Calculations on a Cl atom (in AlCl; bonded to Al) of reacted AlCl (turned into AlClHO (with OH from the slab, on O and Si)) on silanol-terminated SiO2 (α-cristobalite, (101) face) with 4.9 single ≡Si–OH sites per nm² (at a coverage of 0.61/nm²) with r2SCAN ΔSCF on r2SCAN+rVV10 geometries (remark: not checked against measurements; other products may be lower) yield a core-level Cl 2p3/2 binding-energy shift (relative to Cl bonded to Al in gaseous aluminium monochloride) of -0.78 eV, an initial-state part of the Cl 2p3/2 shift (relative to Cl bonded to Al in gaseous aluminium monochloride) of -0.22 eV and a final-state (screening) part of the Cl 2p3/2 shift (relative to Cl bonded to Al in gaseous aluminium monochloride) of -0.56 eV.
Calculations on a free-standing (-111) slab of monoclinic (P21/c) ZrO2 with 6 cation layers (bare, doped with 2 N for O and 1 O vacancy per 44 Å² cell, dopants in the outermost cation layer) with LDA on r2SCAN+rVV10 geometries (remark: the same calculation in r2SCAN+rVV10 missed its lab check) yield an E_seg relative to the film center (negative favors segregation) of -0.535 eV per N.
Calculations on atomic I adsorbed on Al-terminated θ-CuAl2(001) with rev-vdW-DF2 yield a change in zero-point energy upon adsorption of 0.01 eV, a Bader net charge Q_ads of -0.72 e, a ΔΦ_ads at an area of 1.46 nm² per adsorbate of 0.02 eV and an upper end of the adsorbate's harmonic vibrational spectrum of 99 cm^-1.
Calculations on an O atom (bonded to 4 In at 2.14 to 2.34 Å) in amorphous 10:1:1 indium-gallium-zinc oxide (pristine, quenched model 1) with r2SCAN with semicore states (remark: such values missed their lab check; a learned potential made the glass) yield a ¹⁷O quadrupole coupling constant (C_Q) of 1.05 MHz.
With r²SCAN, we obtain for Hf on In's site next to a vacancy of O in InGaZnO4 (space group P2/m) (with its cations ordered, on the In site with 6 O neighbours at a mean 2.19 Å and the O site with 3 In + 1 Zn neighbours at a mean 2.12 Å, net spin 1 μB at charge +2 and 0 μB at charge +1, in a metastable form at charge +2) (remark: one charge is never the lowest (negative U); the pair isn't bound at some charges; from an extrapolated curve; such values missed their lab check) a structural relaxation energy of the q = +1 state from the atomic positions of the q = +2 state of 0.90 eV.
Calculations on the etch step (*Si)2SiF2 + HF(g) → (*Si)SiF3 + *SiH (HF breaking the Si-Si back bond; once the site has reacted with 1 HF) on (2×1)-reconstructed Si(100) carrying one H on every dimer atom (simulation cell with a 1.18 nm² cross-section parallel to the surface) with RPBE//r2SCAN+rVV10 (remark: r2SCAN+rVV10 missed its lab check on barriers) yield an intrinsic activation energy (relative to the adsorbed reactant) of 1.53 eV, an ETS − E_separated reactants of 1.55 eV and a backward reaction barrier of 2.28 eV.
With BEEF-vdW on rev-vdW-DF2 geometries, we obtain for an ordered monolayer of the amine C8H19N (R-NH2 → RNH2*, R = octyl) on clean Cu(111) (remark: not checked against measurements; a small difference, which magnifies errors; at one density or more, not every molecule is bonded to the surface) an incremental reaction energy per added molecule (4.55 → 5.21 nm⁻², negative if exothermic) of -1.1 eV.
With harmonic transition-state theory on r2SCAN+rVV10//rev-vdW-DF2, we obtain for CH2CNH_ads → CH2CN_ads + H_ads on silicon-terminated TaSi2(10-12) (remark: the same calculation in rev-vdW-DF2 missed its lab check on barriers) a log10 of the rate constant of the forward reaction in s⁻¹ at 200 °C of 1.5, a log10 of the rate constant of the forward reaction in s⁻¹ at 300 °C of 3.6, a log10 of the rate constant of the forward reaction in s⁻¹ at 400 °C of 5.1, a 300 °C reverse rate constant per site at unit coverages, log10(k/s⁻¹) of 4.3 and a log10 of the reactive uptake coefficient per gas-surface collision at T = 300 °C of 0.0.
Calculations on an In atom (neighbours O at 2.13, 2.19, 2.20 and 2.23 Å; H at 1.76 Å; nearest metal In at 3.26 Å; 1.76 Å from the defect) at an O vacancy holding one H (charge -1; as H on metal; the missing O was bonded to 3 In; nearest metals In at 2.1 Å, In at 2.4 Å, In at 2.5 Å, In at 3.2 Å and In at 3.6 Å) in amorphous In2O3 with r²SCAN (remark: such values missed their lab check, which had only other elements; a learned potential made the glass; it may ionize in a larger cell; metals trap two of the electrons, and in HSE06 such forms are almost never as stable as charge +1; includes a lasting rearrangement of the glass) yield a ¹¹⁵In C_Q of -229 MHz and an asymmetry ηQ of the quadrupole coupling tensor of 0.66.
With PBEsol on rescaled r2SCAN geometries, we obtain for fluorine trapped by the iridium vacancy in IrO2 (iridium oxide) (space group #136) (remark: not checked against measurements) a log₁₀(N_vac/N_host) for a trapped F fraction of 0.5 at T = 100 °C of -15.9, a log₁₀(N_vac/N_host) for a trapped F fraction of 0.5 at T = 400 °C of -9.0 and a log₁₀(N_vac/N_host) for a trapped F fraction of 0.5 at T = 800 °C of -5.8.
Calculations on a surface Hf atom (bonded to 6 O; 0.9 Å below the adsorbate-free surface's top heavy atom) beside reacted SiMe3Cl (split into C3H9Si (on O) and Cl (on Hf)) on clean m-HfO2(001) (at a coverage of 0.95/nm²) with r2SCAN ΔSCF on r2SCAN+rVV10 geometries (remark: its lab check passed, but had no case like this; the surface is metastable, as it has a lower form; other products may be lower; less sure for a transition metal in a compound) yield a Hf 4f7/2 relative binding energy (substrate line set to zero) of 0.01 eV, an initial-state contribution to the Hf 4f7/2 core-level shift relative to the substrate peak of -0.10 eV and a Hf 4f7/2 final-state shift vs. the substrate line of 0.11 eV.
Calculations on the loss of one H atom from adsorbed Si2H6 to the Mo(110) surface, leaving SiH3SiH2* and H*, at an oxygen precoverage of 8.0 atoms per nm² (1.12 nm² of surface per periodic cell) with rev-vdW-DF2 (remark: not checked against measurements; the layer rearranges into a higher form than its reference, and a lower one may exist; an adsorbate has partly split; an adsorbed state may be short-lived; it may split as it lands) yield a reaction energy with each species adsorbed separately of -0.29 eV.
With HSE06, we obtain for Y,Gd-codoped m-Hf0.5Zr0.5O2 (P21/c), 6.25% Y and 6.25% Gd per cation site, compensating V_O on 3.12% of O sites (zero external stress, random alloy modelled by one Hf14Zr14Y2Gd2O62 SQS) (remark: not checked against measurements; 4f levels left out) a calculated band gap (counting any defect levels) of 5.23 eV.
Calculations on an O atom (neighbours Ga at 1.82 Å (which has 4 O), Zn at 1.88 Å (4 O), Zn at 2.01 Å (4 O), Ga at 2.22 Å (5 O); 3.53 Å from the defect) at an O vacancy (charge +2; the missing O was bonded to 2 In and 2 Zn; nearest metals Zn at 1.8 Å, Zn at 2.1 Å, In at 2.3 Å, In at 2.7 Å and Ga at 3.3 Å) in amorphous 2:1:1 indium-gallium-zinc oxide (1 eV broadening, energies calibrated against the measured ZnO peak) with LAK with a full core hole on r2SCAN geometries (remark: such values missed their lab check; a learned potential made the glass; includes a lasting rearrangement of the glass) yield an onset energy of the oxygen K-edge NEXAFS spectrum at the 0.25 Mb level of 532.70 eV, a center of gravity of the O K-edge absorption from 528 to 548 eV of 538.81 eV, a photon energy of the 1st of 2 absorption maxima at the oxygen K edge of 535.8 eV and a hν at the 2nd of 2 O K-edge absorption maxima of 544.5 eV.
With LAK on r2SCAN+rVV10 geometries, we obtain for S-site-doped 2H-MoS2 (P63/mmc) with an atomic ratio As/(S + As) of 1% (3.7×10²⁰ cm⁻³) (bulk layered material, ordered neutral dopants, lattice constants fixed at pristine r2SCAN+rVV10 values, SOC neglected) (remark: not checked against measurements) a Fermi energy below the valence band edge for jellium doping of the pure host to the same hole density of 0.243 eV.
With r2SCAN+rVV10, we obtain for La-doped, O-deficient Pca2_1 Hf0.5Zr0.5O2 with La on 6.25% of cation sites and O vacancies on 1.56% (charge-compensating) plus 1.56% (uncompensated) of the O sites (cell and ions relaxed to zero stress, single Hf15Zr15La2O62 SQS cell, single-domain state, 1 along the long axis, 3 along P measured from the fluorite phase) (remark: the gap is narrow, which makes responses unsure) an electronic (clamped-ion) part of the piezoelectric coefficient e33 of 0.57 C/m2, an ion-relaxation contribution to e33 of -2.21 C/m2 and a clamped-ion C33 of 415 GPa.